First-principles data

Q: What does r²SCAN+rVV10 give for In,Nb-codoped polar orthorhombic ZrO2 (Pca2₁) with 6.25% In and 6.25% Nb on the cation sites (σ = 0, one Zr28In2Nb2O64 SQS supercell, coherent polarization reversal with polar/spacer layer exchange) (remark: another path to the same state is lower)?
A: The volume per cation at the transition state is 36.24 Å3 and the computed band gap (at the transition state) is 4.05 eV.